Simulation summary

Within r²SCAN+rVV10, D03 TaW3 is found to have a shear elastic modulus of 129 GPa and an E-modulus of 339 GPa.

Within r²SCAN+rVV10, plumbous oxide (Ibam) is found to have a shear elastic modulus of 15 GPa and an E-modulus of 38 GPa.

Within r²SCAN+rVV10, SrLa2Te4 (I-42d) is found to have a shear elastic modulus of 27 GPa and an E-modulus of 69 GPa.

Within r²SCAN+rVV10, Li3Cd20SbSe24 (R3) is found to have a shear elastic modulus of 12 GPa and an E-modulus of 34 GPa.